Computed values

2H-MoSe2:Nb (P63/mmc, 12.5% Mo-site substitution, [Nb] = 2.0×10²¹ cm⁻³), layered bulk, periodic dopants (q = 0), undoped r2SCAN+rVV10 cell, w/o SOC | HSE06 on r2SCAN+rVV10 geometries (remark: not checked against measurements; unreliable, as the coarse k-mesh may polarize the carriers falsely) | exchange splitting of the valence band maximum (minority minus majority spin): 0.162 eV | E_c(minority spin) − E_c(majority spin): 0.021 eV